First-principles data

compound	case	method	remark	result
*SiF$_{3}$I → *SiF$_{3}$ + *I on NiSi$_{2}$(111) (Si-terminated)	-	optB88-vdW//rev-vdW-DF2	not checked against measurements	reaction energy (each species adsorbed separately) -1.04 eV
reaction cyclo[CH2CHCHCHCHCH]* → C6H6* + H* on Mo/N-terminated β-Mo2N(001)	-	RPBE//rev-vdW-DF2	not checked against measurements	reaction energy (each species adsorbed separately) -0.62 eV
clean ruthenium (0001) surface	reaction Hf(NMe2)4 → C8H23HfN4* + H* (by C-H scission; Hf(NMe2)4 = tetrakis(dimethylamido)hafnium) at a full inhibitor layer of bis(dimethylamino)dimethylsilane (bound by SiMe2(NMe2)2 → SiC6H17N2* + ½ H2; 1.9 per nm²), less one molecule per cell,, 1.57 nm² cell	rev-vdW-DF2//r²SCAN+rVV10	not checked against measurements	reaction energy (from the separated reactants to the adsorbed products) -1.31 eV
non-crystalline AlN	reaction Al-N + H2O → Al-OH + H-N of one molecule with one Al-N bond, at one 1.86 Å bond picked for a low product, with the attacked Al bonded to 4 N, and the leaving N to 4 Al at angles of 94°, 101° and 139° to the bond	r²SCAN on r²SCAN+rVV10 geometries	the same calculation in r2SCAN+rVV10 missed its lab check on reaction energies; a learned potential made the glass; other bonds change too; the search is unsure in glasses with a metal; the molecule falls apart with no barrier; the attacked bond doesn't fully break	reaction energy (from the free gas and the empty glass, negative if favourable) -2.12 eV
the reaction COOH* → COH* + O* on Ir(111)	-	r²SCAN+rVV10//rev-vdW-DF2	not checked against measurements	reaction energy (each species adsorbed separately) 0.20 eV
Si0.5Ge0.5(100)-(2×1), with one Cl on each dimer atom	etch step (*Ge)SiCl3 + *Ge-Cl → *Ge-*Ge + SiCl4(g), where the two that stay were already bonded before the step (SiCl4 leaving, with a neighbour's Cl; once the site has reacted with 2 HCl), at the Si that starts bonded to Cl at 2.03, Cl at 2.03, Cl at 2.04 and Ge at 2.43 Å, whose 2.43 Å bond breaks, 1.22 nm² cell	HSE06-D3(BJ)//r²SCAN+rVV10	not checked against measurements; includes the strain of a crowded layer; one random arrangement of the alloy	reaction energy (to the separated products, at the best site found) 0.79 eV
reaction C5H6* → C5H5* + H* on the Al-terminated Al$_{3}$Ta(110) surface	-	rev-vdW-DF2	not checked against measurements	reaction energy (each species adsorbed separately) -0.12 eV
amorphous SiO2 with 4.1 OH per nm²	reaction [C4H12NSi]* + Ru(dmbd)(CO)3 → [C4H12NSi]Ru(dmbd)(CO)2* + CO (Ru(dmbd)(CO)3 = tricarbonyl(2,3-dimethylbutadiene)ruthenium) at a full inhibitor layer of bis(dimethylamino)dimethylsilane (bound by SiMe2(NMe2)2 + H* → SiC4H12N* + C2H7N; 2.1 per nm²), less one molecule per cell,, 1.45 nm² cell	HSE06-D3(BJ)//r²SCAN+rVV10	not checked against measurements; one patch of a glass that a learned potential made; the reference layer relaxed to a lower form; the slab has a lower form	reaction energy (from the separated reactants to the adsorbed products) 0.75 eV; reaction energy (from the separated reactants to the separated products) 0.95 eV